Calculated properties

thermal ALD of Ir on Ir(100) from Ir(CH2CHCH2)3, then NH3, doses: 10 Pa for 2 s then 100 Pa for 10 s, with 5 s purges
functional: a mean-field microkinetic model on rev-vdW-DF2 (worse than guessing on published processes)
remark: this model missed its lab check; the model has no sink for the precursor's carbon, so any that stays limits growth; saturation is unsure, as dense layers rebuild the surface; no growth of Ir, with solid C favoured; that may be false, as this functional puts deposition too far uphill
net Ir atom uptake per ALD cycle at 100 °C: 0.00 atoms/nm²
net Ir atom uptake per ALD cycle at 200 °C: 0.00 atoms/nm²
net Ir atom uptake per ALD cycle at 300 °C: 0.0067 atoms/nm²